Computed values

non-crystalline In-Zn oxide of metal composition In:Zn = 1:5, O atom (bonded to 4 Zn; 3.08 Å from the defect) at an O vacancy (charge 0; the missing O was bonded to 4 Zn; nearest metals Zn at 1.7 Å, Zn at 1.8 Å, Zn at 1.9 Å, Zn at 2.1 Å and Zn at 3.2 Å) by LAK on r2SCAN geometries (remark: such values missed their lab check; a learned potential made the glass; it may ionize in a larger cell) -> ¹⁷O quadrupole coupling constant (C_Q) 3.03 MHz
bixbyite In2O3 in Ia-3, Al on In's site next to Hf on In's site, charge +1, on the In site with 6 O at 2.18 Å and the In site with 6 O at 2.13 to 2.23 Å, atom: Hf with 6 O at 2.05 to 2.18 Å, part of the defect by HSE06 ΔSCF on r2SCAN geometries (remark: such values missed their lab check, which had only other elements; the frozen core may make Hf's shifts 10 to 20% too large) -> Hf 4f core-level binding energy shift relative to substitutional Hf on the In site in charge state +1 -0.02 eV
amorphous indium gallium zinc oxide with an atomic ratio of In:Ga:Zn = 1:3:2, Zn atom (bonded to 3 O; to 4 O without the defect; 3.22 Å from the defect) at interstitial H (charge -1; as a hydroxyl; nearest metals Ga at 2.5 Å, Zn at 2.5 Å, Zn at 2.6 Å, Ga at 2.7 Å and In at 2.9 Å) by LAK on r2SCAN geometries (remark: such values missed their lab check; a learned potential made the glass; metals trap two of the electrons, and in HSE06 such forms are almost never as stable as charge +1; includes a lasting rearrangement of the glass) -> C_Q(⁶⁷Zn) 28.1 MHz
α-Al2O3, Ca–Ge complex (Ca_Al–Ge_Al), charge -1, spin 1/2, about C3 symmetry, nucleus: O with 2 Al at 1.82 to 1.84 Å, 1 Ge at 2.02 Å and 1 Ca at 2.29 Å, 2.02 Å from the atom with the most spin, mean of 3 alike by DD-PBE0 on HSE06 geometries (remark: this charge is never the stable one) -> ¹⁷O hyperfine coupling (A_xx + A_yy + A_zz)/3 -63.0 MHz, uniaxial hyperfine constant b of the oxygen-17 nucleus (A∥ = a + 2b) -10.5 MHz, ¹⁷O quadrupole coupling constant 3.98 MHz, N↑ − N↓ in the atom's Voronoi cell 0.062 electrons
wurtzite GaN with Mg on 16.7% of the cation sites and Si on 16.7% of the cation sites, (0001) film at +2% biaxial strain, one quasi-random Ga32Mg8Si8N48 cell, uniform polarization reversal through the layered hexagonal structure by r2SCAN+rVV10 -> mean anion travel with respect to the cation sublattice 1.185 Å, average dynamical charge per anion along the switching path -3.05 e
hydroxylated m-ZrO2(-111) at a bridging OH coverage of 4.5 nm⁻², C atom (bonded to 2 H, C and Ga; C-C 1.53 Å, C-Ga 1.98 Å; one of 2 alike) of intact adsorbed GaEt3, at a coverage of 0.75/nm² by r2SCAN ΔSCF on r2SCAN+rVV10 geometries (remark: its lab check passed, but had no case like this; a bond of the surface opens) -> C 1s BE (vs. E_vac of the adsorbate-free surface, one-point calibration to experiment) 288.01 eV
HfZrO4 in Pc, no. 7, Ga–Si complex (Ga_Hf–Si_Hf), polar orthorhombic phase, Hf and Zr in alternate (001) planes, charge 0, spin 1/2, about C1 symmetry, nucleus: Hf with 7 O at 2.10 to 2.27 Å, 3.61 Å from the atom with the most spin by PBEsol on HSE06 geometries (remark: a lower, rearranged state exists) -> N↑ − N↓ in the atom's Voronoi cell 0.001 electrons
h-BN, B vacancy (V_B), M_tot = 1 μ_B at q = 0, M_tot = 2 μ_B at q = -1 by DD-r2SCAN (remark: may be a broken-symmetry spin state; from an extrapolated curve; such barriers missed their lab check, and real ones can be far lower) -> hole capture barrier E_b (classical, CCD, initial charge state q = -1) 2.23 eV